DFT results

Crystal & Symmetry & Case & Method & Strain-induced change in total energy [meV atom⁻¹] & Mean in-plane stress σ$_{∥}$ (positive = tensile) [GPa] \\
\hline
InHg$_{2}$CuS$_{4}$ & Cm, #8 & ε$_{biax}$ = -2.4% in the (100) plane & N12 & 9.409 & -2.530 \\